Computed values

Formula; Symmetry; System; Method; Remark; Result
ZnCuLa2N; P4/mmm; -; r2SCAN; -; "density of states N(E) averaged over approximately E_F ± 0.4 eV 0.566 states/eV per atom; ω_max(Γ) of the simulation cell 627.6 cm-1"
LaRbS2; R-3m; -; PBEsol; without LO-TO splitting; ω_max(Γ) 239 cm-1
Nb2TaTi; F-43m; -; PBEsol; -; minimum optical phonon frequency ω_min at the Γ point (imaginary modes negative) 107.6 cm-1
AlGaB2Sb3As; Pm; -; r2SCAN; -; "crystallographic density D_x 5.279 g cm⁻³; avg. NN distance r_NN 2.295 Å; a 6.605 Å; lattice parameter b 3.916 Å; lattice parameter c 6.792 Å; conventional unit-cell parameter β 90.03 °"
SnZn3O; Pm-3m; -; PET-OMAD-S (machine-learned potential); -; volume per atom 15 A^3/atom
TiHfN2O; I4mm; -0.8% biaxial strain in the (110) plane; PBEsol; -; "ΔE vs. the undeformed cell 2.488 meV per atom; avg. in-plane stress (+ = tension) -3.062 GPa"
AuAgNa2F4; Pm; -; LDA; -; density of states N(E) averaged over approximately E_F ± 0.4 eV 0.249 states/eV per atom
PbSr2S4; P21/m; -; LDA; -; volume per atom 26 A^3/atom
Ga2AlInTeSe3; Cm; +1.6% biaxial strain in the (100) plane, other dimensions held; LDA; -; "ΔE vs. the undeformed cell 4.325 meV per atom; avg. in-plane stress (+ = tension) 1.568 GPa"
Ni3Sc2Ca; P4/mmm; -; PBEsol; without LO-TO splitting; ω_max(Γ) 265 cm-1
elpasolite AlKCs2F6; -; -; r2SCAN; -; volume per atom 17 A^3/atom
Heusler NbRu2Ga; Fm-3m; -; SCAN; -; volume per atom 14 A^3/atom